First-principles data

We ran DFT-HSE06 on Ag₂MgS₄Sn (P4̄2m) (ε_biax = -1% in the (001) plane) (remark: without LO-TO splitting) and found that its highest phonon wavenumber at q = 0 (without LO–TO splitting) is 349 cm⁻¹.
We ran optB86b-vdW on Bi₂In₅SbSnTe (P1) (remark: doubtful: it includes the strain energy of another functional's geometry) and found that its formation energy is 0.0 eV/atom.
We ran DFT-r2SCAN on In₆PSb₅ (Pmm2) and found that its atomic volume is 34 Å³/atom.
When ordered Hg₀.₆Cd₀.₄Se (R3m) is calculated with DFT-r2SCAN, the atomic volume is 29 Å³/atom.